Simulation summary

HSE06 gives hexagonal SiO2 (P6322, hexagonal) (-2.4% axial strain along [11-20] at fixed cross-section) (remark: doubtful: the cells may differ in a second way, such as a distortion that only some of them made, so their differences needn't come from the stated change) a hole effective mass m_h* harmonically averaged over directions of 1.879 m0, an E(ε) − E(0) of 1.807 meV atom⁻¹ and a uniaxial stress (+ tensile, − compressive) of -1.411 GPa.